GeIr2Se5 (space group P2/m, #10) / HSE06 + spin-orbit coupling / undoped conductivity over relaxation time (600 K) 2.8e-05 ×10¹⁸ per Ω m s
MgCoFeO4 (space group P4_122, #91) / r2SCAN+U / electrons per atom (filled shells, Co 3d) 7.1 / band centre from the valence band top (filled shells, Co 3d) -2.07 eV / electrons per atom (filled shells, Fe 3d) 5.6 / band centre from the valence band top (filled shells, Fe 3d) -5.76 eV / electrons per atom (filled shells, O 2p) 5.2 / band centre from the valence band top (filled shells, O 2p) -3.08 eV
Si7C (space group P-43m, #215), Si 2p3/2 core level / DFT-HSE06 / binding energy from the Fermi level 99.04 eV
ordered Ta0.25Nb0.75Te2 (space group P-6m2, #187) / r2SCAN+rVV10 / elastic constant (C33) 28.4 GPa